DFT results

Ge (germanium), substitutional Ga, at the measured lattice, charge -1
functional: r2SCAN meta-GGA
remark: such values missed their lab check; one k-point can split like atoms by about 0.3 eV
initial-state chemical shift of the Ge 2p binding energy with respect to the defect-free host, averaged over 4 atoms located 2.4 Å from the center of the defect: -0.56 eV
initial-state chemical shift of the Ge 2p binding energy with respect to the defect-free host, averaged over 11 atoms located 4.0 Å from the center of the defect: -0.25 eV

tetragonal germanium dioxide, complex of a N-for-O substitution and a N-for-O substitution, charge +2
functional: r2SCAN meta-GGA
remark: such values missed their lab check
initial-state Ge 2p core-level binding energy shift relative to the pristine crystal for an atom 1.9 Å from the defect center: 0.85 eV
initial-state O 1s core-level binding energy shift relative to the pristine crystal for an atom 2.3 Å from the defect center: 0.99 eV
initial-state Ge 2p core-level binding energy shift relative to the pristine crystal for an atom 2.4 Å from the defect center: 1.09 eV
initial-state O 1s core-level binding energy shift relative to the pristine crystal for an atom 2.4 Å from the defect center: 0.51 eV
initial-state O 1s core-level binding energy shift relative to the pristine crystal for an atom 2.5 Å from the defect center: 0.96 eV
initial-state Ge 2p core-level binding energy shift relative to the pristine crystal for an atom 2.6 Å from the defect center: 0.35 eV

zinc-blende Si₀.₅Ge₀.₅ [F4̄3m], complex of a P-for-Ge substitution and interstitial H, an ordered alloy, charge 0
functional: r2SCAN meta-GGA
remark: such values missed their lab check; one k-point can split like atoms by about 0.3 eV
initial-state chemical shift of the Ge 2p binding energy with respect to the defect-free host, averaged over 3 atoms located 2.5 Å from the center of the defect: -0.17 eV
initial-state Ge 2p core-level binding energy shift relative to the pristine crystal for an atom 4.5 Å from the defect center: 0.09 eV
initial-state chemical shift of the Ge 2p binding energy with respect to the defect-free host, averaged over 3 atoms located 4.7 Å from the center of the defect: -0.04 eV
initial-state Ge 2p core-level binding energy shift relative to the pristine crystal for an atom 6.1 Å from the defect center: -0.13 eV